the gas-phase ligand exchange SnHCl + SiH4 → SnH2 + SiH3Cl
functional: transition-state theory with Eckart tunneling on CCSD(T)//ωB97X-D3(BJ)
remark: not checked against measurements; its basis overbinds saddles with such heavy atoms, so the barrier is probably too low
log10 of the rate constant in cm³ molecule⁻¹ s⁻¹ (100 °C, high-pressure limit): -23.4
log10 of the rate constant in cm³ molecule⁻¹ s⁻¹ (200 °C, high-pressure limit): -21.2
log10 of the rate constant in cm³ molecule⁻¹ s⁻¹ (300 °C, high-pressure limit): -19.7
log10 of the rate constant in cm³ molecule⁻¹ s⁻¹ (400 °C, high-pressure limit): -18.6

the gas-phase insertion Si(CH3)3(N(CH3)2) + GeH2 → CH3GeH2Si(CH3)2N(CH3)CH3
functional: transition-state theory with Eckart tunneling on PW6B95-D3(BJ)//ωB97X-D3(BJ)
remark: the same calculation in ωB97M-V missed its lab check on rates; may be far slower at low pressure
log10 of the rate constant in cm³ molecule⁻¹ s⁻¹ (100 °C, high-pressure limit): -22.0
log10 of the rate constant in cm³ molecule⁻¹ s⁻¹ (200 °C, high-pressure limit): -20.6
log10 of the rate constant in cm³ molecule⁻¹ s⁻¹ (300 °C, high-pressure limit): -19.6
log10 of the rate constant in cm³ molecule⁻¹ s⁻¹ (400 °C, high-pressure limit): -18.9

vapor-phase conversion of SiF₄ and SiCl₄ into SiClF₃ and SiCl₃F by exchange of ligands
functional: transition-state theory with Eckart tunneling on PBE0-D3(BJ)//ωB97X-D3(BJ)
remark: not checked against measurements
log10 of the rate constant in cm³ molecule⁻¹ s⁻¹ (100 °C, high-pressure limit): -38.2
log10 of the rate constant in cm³ molecule⁻¹ s⁻¹ (200 °C, high-pressure limit): -33.1
log10 of the rate constant in cm³ molecule⁻¹ s⁻¹ (300 °C, high-pressure limit): -29.8
log10 of the rate constant in cm³ molecule⁻¹ s⁻¹ (400 °C, high-pressure limit): -27.4

the gas-phase abstraction Cu(P(CH3)3)Cp + O → Cu(P(CH2)(CH3)2)Cp + OH
functional: transition-state theory with Eckart tunneling on r2SCAN-D4//ωB97X-D3(BJ)
remark: not checked against measurements; in ωB97M-V at 300 °C it's limited by collisions, so only an upper bound; overstated, as the saddle lies below the reactants; the pair may be trapped as a complex
log10 of the rate constant in cm³ molecule⁻¹ s⁻¹ (100 °C, high-pressure limit): -9.2
log10 of the rate constant in cm³ molecule⁻¹ s⁻¹ (200 °C, high-pressure limit): -9.2
log10 of the rate constant in cm³ molecule⁻¹ s⁻¹ (300 °C, high-pressure limit): -9.1
log10 of the rate constant in cm³ molecule⁻¹ s⁻¹ (400 °C, high-pressure limit): -9.1

the gas-phase oxidative addition Pt(CH3)2(CO) + H2O → PtH(CH3)2(OH)(CO)
functional: transition-state theory with Eckart tunneling on CCSD(T)//ωB97X-D3(BJ)
remark: the same calculation in ωB97M-V missed its lab check on rates; may be far slower at low pressure; its basis overbinds saddles with such heavy atoms, so the barrier is probably too low
log10 of the rate constant in cm³ molecule⁻¹ s⁻¹ (100 °C, high-pressure limit): -28.0
log10 of the rate constant in cm³ molecule⁻¹ s⁻¹ (200 °C, high-pressure limit): -25.0
log10 of the rate constant in cm³ molecule⁻¹ s⁻¹ (300 °C, high-pressure limit): -22.9
log10 of the rate constant in cm³ molecule⁻¹ s⁻¹ (400 °C, high-pressure limit): -21.4

bimolecular gas-phase insertion step SiF₂ + MoO₂Br₂ → MoO₂(SiBrF₂)Br
functional: transition-state theory with Eckart tunneling on ωB97M-V//ωB97X-D3(BJ)
remark: this method missed its lab check on rates; a lower saddle may exist; part of the path wasn't followed, so the barrier may be higher; may be far slower at low pressure
log10 of the rate constant in cm³ molecule⁻¹ s⁻¹ (400 °C, high-pressure limit): -15.3

vapor-phase conversion of PtCl₂(CO)₂ into PtH(SH)Cl₂(CO)₂ via H₂S oxidative addition
functional: transition-state theory with Eckart tunneling on PW6B95-D3(BJ)//ωB97X-D3(BJ)
remark: the same calculation in ωB97M-V missed its lab check on rates; may be far slower at low pressure
log10 of the rate constant in cm³ molecule⁻¹ s⁻¹ (100 °C, high-pressure limit): -35.9
log10 of the rate constant in cm³ molecule⁻¹ s⁻¹ (200 °C, high-pressure limit): -31.1
log10 of the rate constant in cm³ molecule⁻¹ s⁻¹ (300 °C, high-pressure limit): -28.0
log10 of the rate constant in cm³ molecule⁻¹ s⁻¹ (400 °C, high-pressure limit): -25.7

gas-phase formation of HfH₂(CH₃O)₂ and CH₃OH from HfH(CH₃O)₃ and H₂ by protonolysis
functional: transition-state theory with Eckart tunneling on ωB97M-V//ωB97X-D3(BJ)
remark: this method missed its lab check on rates
log10 of the rate constant in cm³ molecule⁻¹ s⁻¹ (100 °C, high-pressure limit): -31.2
log10 of the rate constant in cm³ molecule⁻¹ s⁻¹ (200 °C, high-pressure limit): -26.9
log10 of the rate constant in cm³ molecule⁻¹ s⁻¹ (300 °C, high-pressure limit): -24.2
log10 of the rate constant in cm³ molecule⁻¹ s⁻¹ (400 °C, high-pressure limit): -22.3

gas-phase protolytic ligand exchange between TaI₅ and (CH₃)₂NNH₂ forming Ta(CH₃N(CH₃)NH)I4 and HI
functional: transition-state theory with Eckart tunneling on PW6B95-D3(BJ)//ωB97X-D3(BJ)
remark: the same calculation in ωB97M-V missed its lab check on rates; overstated, as the saddle lies below the reactants
log10 of the rate constant in cm³ molecule⁻¹ s⁻¹ (100 °C, high-pressure limit): -15.4
log10 of the rate constant in cm³ molecule⁻¹ s⁻¹ (200 °C, high-pressure limit): -15.5
log10 of the rate constant in cm³ molecule⁻¹ s⁻¹ (300 °C, high-pressure limit): -15.5
log10 of the rate constant in cm³ molecule⁻¹ s⁻¹ (400 °C, high-pressure limit): -15.5

vapor-phase conversion of Pt(CH₃)₂ into PtH(SiCl₃)(CH₃)₂ via SiHCl₃ oxidative addition
functional: transition-state theory with Eckart tunneling on ωB97M-V//ωB97X-D3(BJ)
remark: this method missed its lab check on rates; in ωB97M-V at 300 °C it's limited by collisions, so only an upper bound; overstated, as the saddle lies below the reactants; may be far slower at low pressure
log10 of the rate constant in cm³ molecule⁻¹ s⁻¹ (100 °C, high-pressure limit): -9.6
log10 of the rate constant in cm³ molecule⁻¹ s⁻¹ (200 °C, high-pressure limit): -9.6
log10 of the rate constant in cm³ molecule⁻¹ s⁻¹ (300 °C, high-pressure limit): -9.5
log10 of the rate constant in cm³ molecule⁻¹ s⁻¹ (400 °C, high-pressure limit): -9.5

MoOCl₃ + N₂H₄ → Mo(NH₂NH)(OH)Cl₃ (addition, gas phase)
functional: transition-state theory with Eckart tunneling on PW6B95-D3(BJ)//ωB97X-D3(BJ)
remark: not checked against measurements; may be far slower at low pressure; the pair may be trapped as a complex
log10 of the rate constant in cm³ molecule⁻¹ s⁻¹ (100 °C, high-pressure limit): -20.8
log10 of the rate constant in cm³ molecule⁻¹ s⁻¹ (200 °C, high-pressure limit): -19.9
log10 of the rate constant in cm³ molecule⁻¹ s⁻¹ (300 °C, high-pressure limit): -19.2
log10 of the rate constant in cm³ molecule⁻¹ s⁻¹ (400 °C, high-pressure limit): -18.6

gas-phase formation of W(CH₃CH₂O)Cl₅ and HCl from WCl₆ and CH₃CH₂OH by protonolysis
functional: transition-state theory with Eckart tunneling on PW6B95-D3(BJ)//ωB97X-D3(BJ) (ωB97X-V for some structures)
remark: the same calculation in ωB97M-V missed its lab check on rates; part of the path wasn't followed, so the barrier may be higher
log10 of the rate constant in cm³ molecule⁻¹ s⁻¹ (100 °C, high-pressure limit): -23.7
log10 of the rate constant in cm³ molecule⁻¹ s⁻¹ (200 °C, high-pressure limit): -21.7
log10 of the rate constant in cm³ molecule⁻¹ s⁻¹ (300 °C, high-pressure limit): -20.4
log10 of the rate constant in cm³ molecule⁻¹ s⁻¹ (400 °C, high-pressure limit): -19.4

gas-phase formation of MoO₂(CH₃S)Br and HBr from MoO₂Br₂ and CH₃SH by protonolysis
functional: transition-state theory with Eckart tunneling on r2SCAN-D4//ωB97X-D3(BJ)
remark: the same calculation in ωB97M-V missed its lab check on rates
log10 of the rate constant in cm³ molecule⁻¹ s⁻¹ (100 °C, high-pressure limit): -21.3
log10 of the rate constant in cm³ molecule⁻¹ s⁻¹ (200 °C, high-pressure limit): -19.9
log10 of the rate constant in cm³ molecule⁻¹ s⁻¹ (300 °C, high-pressure limit): -18.9
log10 of the rate constant in cm³ molecule⁻¹ s⁻¹ (400 °C, high-pressure limit): -18.2

the gas-phase ligand exchange Rh(Me-amd)(CO)2 + Zn(C2H5)2 → Rh(C2H5)(CO)2 + Zn(Me-amd)(C2H5), Me-amd: N,N'-dimethylacetamidinate
functional: transition-state theory with Eckart tunneling on PBE0-D3(BJ)//ωB97X-D3(BJ)
remark: not checked against measurements; overstated, as the saddle lies below the reactants
log10 of the rate constant in cm³ molecule⁻¹ s⁻¹ (100 °C, high-pressure limit): -16.7
log10 of the rate constant in cm³ molecule⁻¹ s⁻¹ (200 °C, high-pressure limit): -16.7
log10 of the rate constant in cm³ molecule⁻¹ s⁻¹ (300 °C, high-pressure limit): -16.6
log10 of the rate constant in cm³ molecule⁻¹ s⁻¹ (400 °C, high-pressure limit): -16.5

gas-phase protolysis Ni(CH2CHCH2)2 + CH3C(O)OH → Ni(CH2CHCH2)(CH3C(O)O) + CH3CHCH2
functional: transition-state theory with Eckart tunneling on ωB97M-V//ωB97X-D3(BJ)
remark: this method missed its lab check on rates
log10 of the rate constant in cm³ molecule⁻¹ s⁻¹ (100 °C, high-pressure limit): -20.5
log10 of the rate constant in cm³ molecule⁻¹ s⁻¹ (200 °C, high-pressure limit): -19.4
log10 of the rate constant in cm³ molecule⁻¹ s⁻¹ (300 °C, high-pressure limit): -18.6
log10 of the rate constant in cm³ molecule⁻¹ s⁻¹ (400 °C, high-pressure limit): -18.0

gas-phase oxidative addition Cu(hfac) + N2H4 → Cu(hfac)(NH2)2, hfac: hexafluoroacetylacetonate
functional: transition-state theory with Eckart tunneling on PW6B95-D3(BJ)//ωB97X-D3(BJ)
remark: the same calculation in ωB97M-V missed its lab check on rates; spin-contaminated; may be far slower at low pressure; the pair may be trapped as a complex
log10 of the rate constant in cm³ molecule⁻¹ s⁻¹ (100 °C, high-pressure limit): -17.8
log10 of the rate constant in cm³ molecule⁻¹ s⁻¹ (200 °C, high-pressure limit): -17.1
log10 of the rate constant in cm³ molecule⁻¹ s⁻¹ (300 °C, high-pressure limit): -16.6
log10 of the rate constant in cm³ molecule⁻¹ s⁻¹ (400 °C, high-pressure limit): -16.2

gas-phase formation of PtBrF₅ and HF from PtF₆ and HBr by protonolysis
functional: transition-state theory with Eckart tunneling on ωB97M-V//ωB97X-D3(BJ)
remark: this method missed its lab check on rates; in ωB97M-V at 300 °C it's limited by collisions, so only an upper bound; overstated, as the saddle lies below the reactants; strong spin-orbit coupling is left out
log10 of the rate constant in cm³ molecule⁻¹ s⁻¹ (100 °C, high-pressure limit): -9.6
log10 of the rate constant in cm³ molecule⁻¹ s⁻¹ (200 °C, high-pressure limit): -9.5
log10 of the rate constant in cm³ molecule⁻¹ s⁻¹ (300 °C, high-pressure limit): -9.5
log10 of the rate constant in cm³ molecule⁻¹ s⁻¹ (400 °C, high-pressure limit): -9.4

gas-phase oxidative addition Pt(CH₃)₂(COD) + N₂H₄ → Pt(CH₃)₂(NH₂)₂(COD), cod: 1,5-cyclooctadiene
functional: transition-state theory with Eckart tunneling on PW6B95-D3(BJ)//ωB97X-D3(BJ)
remark: the same calculation in ωB97M-V missed its lab check on rates; spin-contaminated; may be far slower at low pressure
log10 of the rate constant in cm³ molecule⁻¹ s⁻¹ (100 °C, high-pressure limit): -50.9
log10 of the rate constant in cm³ molecule⁻¹ s⁻¹ (200 °C, high-pressure limit): -43.1
log10 of the rate constant in cm³ molecule⁻¹ s⁻¹ (300 °C, high-pressure limit): -38.0
log10 of the rate constant in cm³ molecule⁻¹ s⁻¹ (400 °C, high-pressure limit): -34.3

gas-phase formation of Al(CH₃)₂(PH₂) and HCl from Al(CH₃)₂Cl and PH₃ by protonolysis
functional: transition-state theory with Eckart tunneling on ωB97M-V//ωB97X-D3(BJ)
remark: this method missed its lab check on rates
log10 of the rate constant in cm³ molecule⁻¹ s⁻¹ (100 °C, high-pressure limit): -29.8
log10 of the rate constant in cm³ molecule⁻¹ s⁻¹ (200 °C, high-pressure limit): -26.3
log10 of the rate constant in cm³ molecule⁻¹ s⁻¹ (300 °C, high-pressure limit): -24.0
log10 of the rate constant in cm³ molecule⁻¹ s⁻¹ (400 °C, high-pressure limit): -22.3

gas-phase formation of Ta(CH₃CH₂O)(CH₃)₂Cl₂ and CH₄ from Ta(CH₃)₃Cl₂ and CH₃CH₂OH by protonolysis
functional: transition-state theory with Eckart tunneling on PBE0-D3(BJ)//ωB97X-D3(BJ)
remark: the same calculation in ωB97M-V missed its lab check on rates
log10 of the rate constant in cm³ molecule⁻¹ s⁻¹ (100 °C, high-pressure limit): -19.4
log10 of the rate constant in cm³ molecule⁻¹ s⁻¹ (200 °C, high-pressure limit): -18.6
log10 of the rate constant in cm³ molecule⁻¹ s⁻¹ (300 °C, high-pressure limit): -18.1
log10 of the rate constant in cm³ molecule⁻¹ s⁻¹ (400 °C, high-pressure limit): -17.6

gas-phase formation of CH₃SiCl(CH₃)PH₂ and CH₄ from SiCl(CH₃)₃ and PH₃ by protonolysis
functional: transition-state theory with Eckart tunneling on PBE0-D3(BJ)//ωB97X-D3(BJ)
remark: the same calculation in ωB97M-V missed its lab check on rates
log10 of the rate constant in cm³ molecule⁻¹ s⁻¹ (100 °C, high-pressure limit): -48.6
log10 of the rate constant in cm³ molecule⁻¹ s⁻¹ (200 °C, high-pressure limit): -41.3
log10 of the rate constant in cm³ molecule⁻¹ s⁻¹ (300 °C, high-pressure limit): -36.4
log10 of the rate constant in cm³ molecule⁻¹ s⁻¹ (400 °C, high-pressure limit): -33.0

vapor-phase protolysis RuOF₄ + (CH₃)₂NNH₂ -> RuO(CH₃N(CH₃)NH)F₃ + HF
functional: transition-state theory with Eckart tunneling on PW6B95-D3(BJ)//ωB97X-D3(BJ)
remark: the same calculation in ωB97M-V missed its lab check on rates; in ωB97M-V at 300 °C it's limited by collisions, so only an upper bound; overstated, as the saddle lies below the reactants
log10 of the rate constant in cm³ molecule⁻¹ s⁻¹ (100 °C, high-pressure limit): -9.5
log10 of the rate constant in cm³ molecule⁻¹ s⁻¹ (200 °C, high-pressure limit): -9.4
log10 of the rate constant in cm³ molecule⁻¹ s⁻¹ (300 °C, high-pressure limit): -9.4
log10 of the rate constant in cm³ molecule⁻¹ s⁻¹ (400 °C, high-pressure limit): -9.4

gas-phase reaction HfCp2Cl2 + cyclo[CH2SiH2CH2SiH2] → Hf(CH2SiH2CH2SiH2(cyclo[CHCHCHCHCH]))CpCl2, second reactant: a molecular model of a carbosilane ring of two Si; surface modeled: a low-k organosilicate
functional: transition-state theory with Eckart tunneling on PBE0-D3(BJ)//ωB97X-D3(BJ)
remark: not checked against measurements; another of the model's groups binds in the highest saddle, which may lie too low
log10 of the rate constant in cm³ molecule⁻¹ s⁻¹ (100 °C, high-pressure limit): -43.4
log10 of the rate constant in cm³ molecule⁻¹ s⁻¹ (200 °C, high-pressure limit): -37.6
log10 of the rate constant in cm³ molecule⁻¹ s⁻¹ (300 °C, high-pressure limit): -33.8
log10 of the rate constant in cm³ molecule⁻¹ s⁻¹ (400 °C, high-pressure limit): -31.1

gas-phase formation of Ta(NH₂NH)(CH₃O)₄ and CH₃OH from Ta(CH₃O)₅ and N₂H₄ by protonolysis
functional: transition-state theory with Eckart tunneling on PW6B95-D3(BJ)//ωB97X-D3(BJ)
remark: the same calculation in ωB97M-V missed its lab check on rates
log10 of the rate constant in cm³ molecule⁻¹ s⁻¹ (100 °C, high-pressure limit): -17.6
log10 of the rate constant in cm³ molecule⁻¹ s⁻¹ (200 °C, high-pressure limit): -17.0
log10 of the rate constant in cm³ molecule⁻¹ s⁻¹ (300 °C, high-pressure limit): -16.6
log10 of the rate constant in cm³ molecule⁻¹ s⁻¹ (400 °C, high-pressure limit): -16.3

gas-phase protolysis Mo(N(CH3)2)4 + (CH3)2NNH2 → Mo(CH3N(CH3)NH)(N(CH3)2)3 + HN(CH3)2
functional: transition-state theory with Eckart tunneling on ωB97M-V//ωB97X-D3(BJ)
remark: this method missed its lab check on rates; part of the path wasn't followed, so the barrier may be higher
log10 of the rate constant in cm³ molecule⁻¹ s⁻¹ (100 °C, high-pressure limit): -24.4
log10 of the rate constant in cm³ molecule⁻¹ s⁻¹ (200 °C, high-pressure limit): -22.7
log10 of the rate constant in cm³ molecule⁻¹ s⁻¹ (300 °C, high-pressure limit): -21.5
log10 of the rate constant in cm³ molecule⁻¹ s⁻¹ (400 °C, high-pressure limit): -20.6

vapor-phase conversion of WH(O)₂Cl and SiH₄ into WH₂(O)₂ and SiH₃Cl by exchange of ligands
functional: transition-state theory with Eckart tunneling on CCSD(T)//ωB97X-D3(BJ)
remark: not checked against measurements; its basis overbinds saddles with such heavy atoms, so the barrier is probably too low
log10 of the rate constant in cm³ molecule⁻¹ s⁻¹ (100 °C, high-pressure limit): -27.7
log10 of the rate constant in cm³ molecule⁻¹ s⁻¹ (200 °C, high-pressure limit): -24.7
log10 of the rate constant in cm³ molecule⁻¹ s⁻¹ (300 °C, high-pressure limit): -22.7
log10 of the rate constant in cm³ molecule⁻¹ s⁻¹ (400 °C, high-pressure limit): -21.3

gas-phase reaction WF6 + Si(OH)(OSiH3)3 → W(OH)F5 + SiF(OSiH3)3, second reactant: a molecular model of a lone silanol; surface modeled: silica
functional: transition-state theory with Eckart tunneling on ωB97M-V//ωB97X-D3(BJ)
remark: not checked against measurements; a lower saddle may exist
log10 of the rate constant in cm³ molecule⁻¹ s⁻¹ (100 °C, high-pressure limit): -25.1
log10 of the rate constant in cm³ molecule⁻¹ s⁻¹ (200 °C, high-pressure limit): -23.4
log10 of the rate constant in cm³ molecule⁻¹ s⁻¹ (300 °C, high-pressure limit): -22.2
log10 of the rate constant in cm³ molecule⁻¹ s⁻¹ (400 °C, high-pressure limit): -21.4